Within r²SCAN, neutral gallium on the arsenic site (site 1 of 4) in indium gallium arsenide (In7GaAs8) [Cmm2] (32-atom host supercell) is found to have a theoretical gap between the highest occupied and lowest unoccupied levels of 0.000 eV.
Within PBEsol+DMFT, hafnium vanadium tin sulfide (Hf2VSnS8) [P2/m] is found to have a largest long-lived d-shell local moment in the paramagnetic state of 1.068 Bohr magnetons, a largest instantaneous d-shell magnetic moment of 1.863 Bohr magnetons and a ratio of the quasiparticle effective mass to the band mass of 2.482.
Germanium incorporated on the gallium sublattice (site 1 of 2) in gallium aluminum arsenide (GaAl3As4) [Cm] (1 in every 4 substituted) was studied in PBEsol+D3 (remark: doubtful: the moment doesn't fit the electron count, so bands are partly filled on this k-mesh), where its net spin magnetization integrated over the cell equals 0.718 Bohr magnetons and its highest spin moment of any atom equals 0.069 Bohr magnetons.
Silicon incorporated on the phosphorus sublattice in As3 Ga4 P1 [P-4m2] (1 in every 4 substituted) was studied in r²SCAN, where its lattice parameter a equals 3.965 Å, its c equals 11.30 Å, its average distance from the dopant site to its 4 nearest neighbors equals 2.390 Å and its change in average atomic volume equals 0.515 %.